Mg2Zr2Zn (#139) by DFT (r2SCAN) → mean Bader basin volume (Mg) 12.3 Å³, mean Bader basin volume (Zr) 29.0 Å³, mean Bader basin volume (Zn) 20.5 Å³
LaNi3CuAl (#187) by DFT (r2SCAN) → mean Bader basin volume (La) 20.5 Å³, mean Bader basin volume (Ni) 16.2 Å³, mean Bader basin volume (Cu) 13.1 Å³, mean Bader basin volume (Al) 8.1 Å³